- B2 ZrRu (Pm-3m): DFT-LDA net magnetization 0.00 μB per atom
- LaV2Al20 (Fd-3m): HSE06 hybrid DFT net magnetization 0.00 μB per atom
- C14 Laves phase TiCr2: HSEsol net magnetization 0.06 μB per atom
- NaMnF3 (Pnma): r2SCAN meta-GGA (remark: in its own antiferromagnetic order) net magnetization 0.00 μB per atom
- LiCa3OsO6 (R-3c): MS2 (remark: in its own antiferromagnetic order) net magnetization 0.00 μB per atom
- Sr2(VO)3(SeO3)5 (Pnma): r2SCAN+U (remark: in its own antiferromagnetic order) net magnetization 0.00 μB per atom
- Eu2ZnGe2OS6 (P-42_1m): revPBE (remark: in its own antiferromagnetic order) net magnetization 0.00 μB per atom
- Ni (Fm-3m): BEEF-vdW net magnetization 0.67 μB per atom [measured: saturation moment per atom = 0.616 μB (extrapolated to 0 K)]
- Rh2VSn (I4/mmm): DFT-LDA net magnetization 0.27 μB per atom
- manganese bismuth telluride (Bi2MnTe4) (R-3m): revTPSS (remark: in its own antiferromagnetic order) net magnetization 0.00 μB per atom
- La5Ge3 (P6_3/mcm): rev-vdW-DF2 net magnetization 0.00 μB per atom
- orthorhombic trichromium dicarbide: vdW-DF3-opt2 net magnetization 0.00 μB per atom
- hexagonal Mn5Si3: r2SCANh net magnetization 1.91 μB per atom
- cubic Laves phase HfCo2: vdW-DF2 net magnetization 0.40 μB per atom
- Heusler Ru2MnGa (Fm-3m): B3LYP (remark: in its own antiferromagnetic order) net magnetization 0.00 μB per atom
- cubic perovskite potassium manganese trifluoride: r2SCAN+D3 (remark: in its own antiferromagnetic order) net magnetization 0.00 μB per atom